Within DFT-PBEsol, Au2Ba(100) surface (I41/amd) (8.9 Å film) is found to have a work function of 3.11 eV.

Within HSE12+SOC, the (110) surface of MgScHfFe (P4mm) (10.8 Å film) (remark: doubtful: it includes the strain energy of another functional's geometry) is found to have a surface energy of 1.52 J/m².

Within HISS, Al11ZnTi4 (P4mm) is found to have a density of states within about 0.4 eV of the Fermi level of 0.254 states/eV per atom.

A N-on-O substitution (N(O)) (site 2 of 9) in US2O9 (P-1) (2.78% N) was studied in DFT-PBEsol, where its net spin moment of the cell equals 1 μB.